Computed values

* amorphous SiO2 with 4.1 OH per nm², reaction O-H* + WCl5 → O-WCl4* + HCl, 1.45 nm² cell: r²SCAN+rVV10 (remark: one patch of a glass that a learned potential made; the slab has a lower form) product-state length of the newly formed W–O bond 1.84 Å
* clean ZnO(10-10) (wurtzite), reaction WF6 → WF5* + F* (dissociative adsorption), lateral cell area of 1.34 nm²: r²SCAN+rVV10 bond distance of the new W-O bond in the product state 1.81 Å, bond distance of the new F-Zn bond in the product state 2.09 Å